DFT results

| Compound | Case | Method | Remark | ¹⁷O quadrupole coupling constant (C_Q) [MHz] |
|---|---|---|---|---|
| amorphous InGaZnO4 of low density (4.75 g/cm³) | O atom (bonded to 2 Ga and 1 Zn at 1.86 to 1.98 Å), defect-free, quenched sample 5 | r2SCAN with semicore states | such values missed their lab check; a learned potential made the glass | 4.25 |
| a-InGaZnO (In:Ga:Zn = 2:1:1) | O atom (bonded to 1 In and 2 Zn; to 1 In and 3 Zn without the defect; 3.56 Å from the defect) at an O vacancy (charge +2; the missing O was bonded to 2 In and 1 Ga; nearest metals In at 2.2 Å, Ga at 2.9 Å, Zn at 3.2 Å, In at 3.4 Å and Ga at 3.8 Å) | HSE06 on r2SCAN geometries | such values missed their lab check; a learned potential made the glass | -3.71 |